ZrNb3Ge2 (space group I4mm)
functional: PBEsol
shear modulus G: 67 GPa
Young's modulus: 178 GPa

RbIn4As4 (space group P-3m1)
functional: r2SCAN
shear modulus G: 19 GPa
Young's modulus: 49 GPa

Na2Ga11O17 (space group R-3m)
functional: r2SCAN
shear modulus G: 53 GPa
Young's modulus: 138 GPa

Cs2FeO4 (caesium ferrate) (space group Pnma)
functional: r2SCAN+U
shear modulus G: 12 GPa
Young's modulus: 32 GPa

Zn6ScHfN6 (space group P-3m1)
functional: r2SCAN
shear modulus G: 80 GPa
Young's modulus: 208 GPa

MoNb4Hf (space group P4/mmm)
functional: PBEsol
shear modulus G: 49 GPa
Young's modulus: 135 GPa

anti-CdI2-type disilver oxide
functional: r2SCAN+rVV10
shear modulus G: 26 GPa
Young's modulus: 73 GPa

Mg6Ti3C2O7 (space group P-3m1)
functional: r2SCAN
shear modulus G: 138 GPa
Young's modulus: 333 GPa

AuCuSiSe3 (space group Cc)
functional: r2SCAN+rVV10
shear modulus G: 23 GPa
Young's modulus: 57 GPa

ErOI (space group P4/nmm)
functional: r2SCAN+rVV10
shear modulus G: 27 GPa
Young's modulus: 66 GPa

NbTi2Hf3N6 (space group Cm)
functional: r2SCAN
shear modulus G: 158 GPa
Young's modulus: 397 GPa

Mo2VLa2TlO12 (space group C2/c)
functional: PBEsol
shear modulus G: 29 GPa
Young's modulus: 78 GPa

MgBi2Y6CaSe6 (space group Fm-3m)
functional: r2SCAN+rVV10
shear modulus G: 40 GPa
Young's modulus: 101 GPa

InF2 (space group Fm-3m)
functional: r2SCAN+rVV10
shear modulus G: 20 GPa
Young's modulus: 57 GPa

YLa6S8 (space group Fm-3m)
functional: r2SCAN+rVV10
shear modulus G: 41 GPa
Young's modulus: 104 GPa

Si3Te5S (space group P21/c)
functional: r2SCAN
shear modulus G: 10 GPa
Young's modulus: 24 GPa

orthorhombic perovskite sodium magnesium hydride
functional: r2SCAN
shear modulus G: 31 GPa
Young's modulus: 74 GPa

Pt16Pd4As5Se11 (space group P1)
functional: r2SCAN
shear modulus G: 46 GPa
Young's modulus: 124 GPa

HfGeO4 (hafnium germanate) (space group I41/a)
functional: r2SCAN
shear modulus G: 104 GPa
Young's modulus: 273 GPa

PtO (space group P42/mmc)
functional: r2SCAN
shear modulus G: 45 GPa
Young's modulus: 126 GPa

TaGeAs (space group P4/nmm)
functional: PBEsol
shear modulus G: 101 GPa
Young's modulus: 252 GPa

CrLaTeO6 (space group P-31c)
functional: r2SCAN+U
shear modulus G: 60 GPa
Young's modulus: 158 GPa

MoAg6SiO8 (space group I41/amd)
functional: r2SCAN
shear modulus G: 23 GPa
Young's modulus: 63 GPa

SiC2 (silicon dicarbide) (space group Pbam)
functional: r2SCAN+rVV10
shear modulus G: 147 GPa
Young's modulus: 365 GPa